According to DD-PBE0 on HSE06 geometries, O-site F next to Y-site Hf in cubic Y<sub>2</sub>O<sub>3</sub> (charge -1, spin 1/2, on the Y site with 6 O at a mean 2.28 Å, about C1 symmetry, nucleus: Y with 6 O at 2.24 to 2.39 Å, 3.77 Å from the atom with the most spin) (remark: hardly checked against measurements for such a metal; the orbital term is left out, and may be large; the isotropic part lacks core polarization) has an A<sub>iso</sub>(⁸⁹Y) of -27.1 MHz and an anisotropic ⁸⁹Y hyperfine parameter b (A∥ = a + 2b) of -3.08 MHz.